DFT results

## monoclinic Hf2Ti2VN5 in C2/m, monoclinic
r2SCAN results
cell length a: 10.20 Å
cell parameter along the b axis: 3.075 Å
c lattice constant: 7.518 Å
volumetric mass density: 9.244 g/cm^3
mean NN distance: 2.085 Å
β (conventional cell): 119.1 deg

## CuPt-ordered InGaP2 in R3m, +2% biaxial strain in the (0001) plane, other dimensions held
LDA results
elastic strain energy: 10.17 meV/atom
average in-plane stress (σ_xx + σ_yy)/2 (tensile > 0): 3.442 GPa

## Al5BP6 in P3m1
LAK results
formation energy from the elements: -0.55 eV atom⁻¹

## WSeTe in Pnnm
B3LYP results
theoretical E_gap: 1.80 eV